GaCuLa3Se7 (P63, hexagonal) by HSE06 -> theoretical energy band gap 0.00 eV
LaKGeSe4 (P21, monoclinic) by HSE06 -> theoretical energy band gap 2.52 eV
C14H26CoO6 (P-1, triclinic) by HSE06 -> theoretical energy band gap 3.85 eV
CaCu3Co4O12 (Im-3) by HSE06 -> theoretical energy band gap 0.00 eV
CrMnS4 (P2/m, monoclinic) by HSE06 -> theoretical energy band gap 0.00 eV
C22H22N6O4 (P-1, triclinic) by r2SCAN+rVV10 -> theoretical energy band gap 2.81 eV
C24H14O (P21, monoclinic) by HSE06 -> theoretical energy band gap 2.65 eV
InLaNa2I6 (R3, rhombohedral) by r2SCAN+rVV10 -> theoretical energy band gap 2.66 eV
C11H18N6 (P-1, triclinic) by HSE06 -> theoretical energy band gap 5.85 eV
Cs2V2O6·H2O (Pbcm) by HSE06 -> theoretical energy band gap 4.70 eV
TaFe3Ra3Si2O14 (P321, trigonal) by HSE06 -> theoretical energy band gap 4.09 eV
Np2NaK3S6 (C2/m, monoclinic) by HSE06 -> theoretical energy band gap 2.60 eV
NpMnBa3S6 (R-3c, rhombohedral) by HSE06 -> theoretical energy band gap 1.67 eV
SrZnB2O5 (C2) by HSE06 -> theoretical energy band gap 5.54 eV
NiFe2(PO4)2 (P21/c) by HSE06 -> theoretical energy band gap 3.56 eV
Pd3KCs2F12 (C2, monoclinic) by HSE06 -> theoretical energy band gap 2.31 eV